DFT results

compound, case, functional, remark, G(reactant complex) − G(separated reactants) at 25 °C [kJ mol⁻¹], "Gibbs energy of the first transition state relative to the separated reactants (2 Si-O bonds form and H transfer, 25 °C) [kJ/mol]", G(adduct intermediate) − G(separated reactants) at 25 °C [kJ mol⁻¹], "G_rel of the product complex (25 °C, reference: infinitely separated reactants) [kJ mol⁻¹]"
aqueous oxidation of the Si-C bond of SiF3-CH3 (a cluster model of a low-k organosilicate) by peracetic acid, "3 further explicit waters, etchant at 1 mol/L, multistep oxidation", ωB97M-V/SMD//B3LYP-D4, this method missed its lab check, 25.0, 76.1, 52.1, -308.1